{"compound": "Sr2AuZn2", "space_group": "Amm2", "method": "r2SCAN", "real part of the dielectric function at 633 nm": -6.9, "imaginary dielectric function ε2(633 nm)": 7.5}
{"compound": "HfTiRu2", "space_group": "Fm-3m", "method": "r2SCAN", "real part of the dielectric function at 633 nm": 15, "imaginary dielectric function ε2(633 nm)": 31}
{"compound": "NiIr2Pt", "space_group": "I-4m2", "method": "r2SCAN", "real part of the dielectric function at 633 nm": -23, "imaginary dielectric function ε2(633 nm)": 42}
{"compound": "TiCrRhGa", "space_group": "F-43m", "method": "r2SCAN", "real part of the dielectric function at 633 nm": 15, "imaginary dielectric function ε2(633 nm)": 27}
{"compound": "MnNi2AgN", "space_group": "P4/mmm", "method": "r2SCAN", "real part of the dielectric function at 633 nm": 0.25, "imaginary dielectric function ε2(633 nm)": 21}
{"compound": "Sc3Ru", "space_group": "Cmcm", "method": "r2SCAN", "real part of the dielectric function at 633 nm": -1.2, "imaginary dielectric function ε2(633 nm)": 20}
{"compound": "Sc4FeGa12", "space_group": "Im-3m", "method": "r2SCAN", "real part of the dielectric function at 633 nm": -3.6, "imaginary dielectric function ε2(633 nm)": 23}
{"compound": "Mn4AuS8", "space_group": "F-43m", "method": "r2SCAN", "real part of the dielectric function at 633 nm": 5.3, "imaginary dielectric function ε2(633 nm)": 11}
{"compound": "Sc2RhGa5", "space_group": "I4/mmm", "method": "r2SCAN", "real part of the dielectric function at 633 nm": -5.0, "imaginary dielectric function ε2(633 nm)": 24}
{"compound": "Ta2Ru5Rh", "space_group": "Pbam", "method": "r2SCAN", "real part of the dielectric function at 633 nm": -1.6, "imaginary dielectric function ε2(633 nm)": 23}
{"compound": "La6Ru2Sn", "space_group": "C2/m", "method": "r2SCAN", "real part of the dielectric function at 633 nm": -0.13, "imaginary dielectric function ε2(633 nm)": 23}
{"compound": "Ti3Ni2Rh2", "space_group": "C2/m", "method": "r2SCAN", "real part of the dielectric function at 633 nm": 5.3, "imaginary dielectric function ε2(633 nm)": 32}
{"compound": "Cu4ZnSn", "space_group": "F-43m", "method": "r2SCAN", "real part of the dielectric function at 633 nm": -19, "imaginary dielectric function ε2(633 nm)": 19}
{"compound": "Fe2AlGe", "space_group": "Pm-3m", "method": "r2SCAN", "real part of the dielectric function at 633 nm": 1.1, "imaginary dielectric function ε2(633 nm)": 21}
{"compound": "CrRh2Ir", "space_group": "P4/mmm", "method": "r2SCAN", "real part of the dielectric function at 633 nm": -20, "imaginary dielectric function ε2(633 nm)": 32}
{"compound": "Ti3Sn", "space_group": "I4/mmm", "method": "r2SCAN", "real part of the dielectric function at 633 nm": 0.59, "imaginary dielectric function ε2(633 nm)": 24}
{"compound": "IrPtZn6", "space_group": "Fmmm", "method": "r2SCAN", "real part of the dielectric function at 633 nm": -12, "imaginary dielectric function ε2(633 nm)": 16}
{"compound": "LaRh5Sb2", "space_group": "Immm", "method": "r2SCAN", "real part of the dielectric function at 633 nm": -4.4, "imaginary dielectric function ε2(633 nm)": 26}
{"compound": "Mo2Te3Se", "space_group": "Pm", "method": "r2SCAN+rVV10", "real part of the dielectric function at 633 nm": 15, "imaginary dielectric function ε2(633 nm)": 8.8}
{"compound": "Ti2Ir", "space_group": "Cmcm", "method": "r2SCAN", "real part of the dielectric function at 633 nm": 0.67, "imaginary dielectric function ε2(633 nm)": 32}
{"compound": "vanadium(IV) sulfide", "space_group": "P6_3mc", "method": "r2SCAN+rVV10", "real part of the dielectric function at 633 nm": 6.3, "imaginary dielectric function ε2(633 nm)": 16}
{"compound": "Y4SbTe2S", "space_group": "P2/m", "method": "r2SCAN+rVV10", "real part of the dielectric function at 633 nm": 2.1, "imaginary dielectric function ε2(633 nm)": 6.7}
{"compound": "LaAu3Si", "space_group": "I4mm", "method": "r2SCAN", "real part of the dielectric function at 633 nm": -8.9, "imaginary dielectric function ε2(633 nm)": 12}
{"compound": "La3NiC4", "space_group": "C2/m", "method": "r2SCAN", "real part of the dielectric function at 633 nm": -4.5, "imaginary dielectric function ε2(633 nm)": 9.8}